Q: What does SevenNet-l3i5 (machine-learned potential) give for GaIrTiZn (F4̄3m)?
A: The lowest q = 0 optical phonon frequency ν_opt (minus sign if imaginary) is 105.5 1/cm.

Q: What does DFT-r2SCAN give for Hf2ZrGa3Al6 (Fmmm) (at 4 GPa)?
A: The lowest q = 0 optical phonon frequency ν_opt (minus sign if imaginary) is 74.72 1/cm.